Task: estimate the hybrid DFT (HSE06) result for a Pb_Mo center in 3R-MoS2 (R3m, No. 160).
Answer: distance from the Pb atom to its nearest neighbour, S (charge 0) 2.59 Å, displacement of the Pb atom from the lattice site (charge 0) 0.05 Å, distance from the Pb atom to its nearest neighbour, S (charge -1) 2.59 Å, displacement of the Pb atom from the lattice site (charge -1) 0.05 Å, distance from the Pb atom to its nearest neighbour, S (charge -2) 2.59 Å and displacement of the Pb atom from the lattice site (charge -2) 0.02 Å